DFT results

Tl3Er2TmTe6 (space group C2/m) / r²SCAN+rVV10 / effective mass of holes along c*: 0.15 m_0 / a-axis hole effective mass: 0.28 m_0 / effective mass of holes in the b direction: 0.28 m_0
RhAsSe (space group Pca21, no. 29) / DFT (r2SCAN) / effective mass of holes in the b direction: 0.43 m_0 / a-axis hole effective mass: 0.44 m_0 / m*_h,∥c: 0.52 m_0
YBaF5 (space group P21/m, no. 11) / DFT (r2SCAN) / effective mass of holes in the b direction: 1.6 m_0 / m*_h (∥ [10−1]): 5.9 m_0
Sr2SiSe4 (space group Ama2, no. 40) / r²SCAN+rVV10 / a-axis hole effective mass: 1.1 m_0 / effective mass of holes in the b direction: 1.3 m_0 / m*_h,∥c: 2.3 m_0
RhCo3Ca6O12 (space group P-1, no. 2) / r²SCAN+U / hole effective mass at 21° from [111]: 3.4 m_0 / hole effective mass at 12° from [1−11]: 5.2 m_0 / hole effective mass at 12° from [10−1]: 8.2 m_0
Bi2CaBa2 (space group P-3m1, no. 164) / r²SCAN+rVV10 / in-plane (ab) hole effective mass: 2.0 m_0 / m*_h,∥c: 0.12 m_0
C26H38Cl2N2O4Ru2 (space group P-1, no. 2) / r²SCAN+rVV10 / hole effective mass at 6° from the normal to the bc plane: 32 m_0
Na2SrCdF6 (space group P21/c) / DFT (r2SCAN) / effective mass of holes in the b direction: 3.3 m_0 / a-axis hole effective mass: 3.9 m_0 / effective mass of holes along c*: 29 m_0
CsMn3O6 (space group C2/m) / r²SCAN+U / a-axis hole effective mass: 2.6 m_0 / effective mass of holes in the b direction: 31 m_0
Ni2SrK3F9 (space group P-3m1, no. 164) / r²SCAN+U / in-plane (ab) hole effective mass: 42 m_0
CeNdGeCl2 (space group P3m1) / r²SCAN+rVV10 / in-plane (ab) hole effective mass: 46 m_0
IrGdH6 (space group R-3m, no. 166) / DFT (r2SCAN) / in-plane (ab) hole effective mass: 0.49 m_0 / m*_h,∥c: 0.38 m_0
GaPb2LiBr6 (space group R3, no. 146) / r²SCAN+rVV10 / in-plane (ab) hole effective mass: 4.0 m_0 / m*_h,∥c: 1.5 m_0
Al2GeCl8 (space group C2/m, no. 12) / r²SCAN+rVV10 / hole effective mass along a*: 2.2 m_0 / effective mass of holes in the b direction: 7.8 m_0 / m*_h,∥c: 16 m_0
Cu2ZnSnSe3S (space group P1) / DFT (r2SCAN) / hole effective mass at 21° from the normal to the bc plane: 0.48 m_0 / m_h* (24° from b): 0.74 m_0 / valence-band hole effective mass at an angle of 46° to a: 1.3 m_0
AuMnTl2Br6 (space group P1, no. 1) / r²SCAN+U+rVV10 / hole effective mass at 5° from [110]: 0.98 m_0 / hole effective mass at 7° from [01−1]: 1.4 m_0 / hole effective mass at 13° from [10−1]: 4.5 m_0
K6H2ICl3 (space group C2/m, no. 12) / r²SCAN+rVV10 / effective mass of holes in the b direction: 3.8 m_0 / hole effective mass at 22° from [101]: 36 m_0
MoCuF6 (space group P-1, no. 2) / r²SCAN+U / effective hole mass at 20 degrees from the direction perpendicular to the a–c plane: 4.5 m_0 / m_h* (30° from b): 8.8 m_0 / m* of holes at 36° from the c-axis: 11 m_0
NpBa2Cs3O6 (space group C2/m, no. 12) / DFT (r2SCAN) / m*_h (∥ [101]): 12 m_0 / hole effective mass at 4° from [10−1]: 34 m_0
C14H22 (space group P21/c, no. 14) / r²SCAN+rVV10 / effective mass of holes in the b direction: 2.4 m_0 / m* of holes at 6° from the c-axis: 2.8 m_0 / hole effective mass at 6° from the normal to the bc plane: 12 m_0
Cd2Cs2AsP (space group P4mm, no. 99) / r²SCAN+rVV10 / in-plane (ab) hole effective mass: 0.36 m_0 / m*_h,∥c: 4.2 m_0
LiCuSn2Cl6 (space group R3) / r²SCAN+rVV10 / in-plane (ab) hole effective mass: 7.3 m_0
Sn3BrF5 (space group P21/c) / DFT (r2SCAN) / hole effective mass at 4° from the normal to the bc plane: 1.1 m_0 / effective mass of holes in the b direction: 4.2 m_0 / m* of holes at 4° from the c-axis: 4.4 m_0
CsPb(BF4)Br2 (space group P-4m2) / r²SCAN+rVV10 / in-plane (ab) hole effective mass: 0.35 m_0 / m*_h,∥c: 17 m_0